First-principles data

crystal	symmetry	system	method	calculated electronic band gap [eV]
AcNaPo<sub>2</sub>(11-20) surface	R-3m	12.0-Å-thick slab	DFT-HSE06	1.67
Rb2CaZn2SeS3	Cm	-	DFT-HSE06	3.31
RhNbTaTi(110) surface	F-43m	8.9-Å-thick slab	HSEsol	0.00
TiGe(001) surface	Cmcm	9.2-Å-thick slab	DFT-HSE06	0.00